Calculated properties

formula  space group  theory  remark  me* [mₑ]
CsAlH4  F-43m  r2SCAN  -  0.88
Cd₂Zn₂SeTe₃  P3m1  r2SCAN  -  0.11
CaCu₂Te₂  P3̄m1  LDA  doubtful  0.41
MgSiPAs  I2₁2₁2₁  GLLB-SC  -  0.36
InGaY₂N₄  R3m  LDA  -  0.16
MgPtO3  Cmcm  LDA  -  1.20
In₅PAs₄  Imm2  HISS+SOC  -  0.05
CsLiSeO₄  F4̄3m  r2SCAN  -  0.66
Hg₂Zn₃S₂Se₃  R3m  r2SCAN  doubtful: the gap is so narrow that the bands may be inverted  0.06
NaSr₂AcTe₂Se₂  P2/m  PBEsol  -  0.41
AuGaS2  Cc  LDA  -  0.22
ScGa₂AlN₄  P3m1  OFR2  -  0.23
CsLiZnO₂  I4̄m2  WC  -  0.32
Lu₂Hf₂O₅Se₂  I4/mmm  r2SCAN  -  0.65
Sr₂HfZrO₆  I4/m  WC  -  0.66
BeZn3STe3  R3m  r2SCAN  -  0.26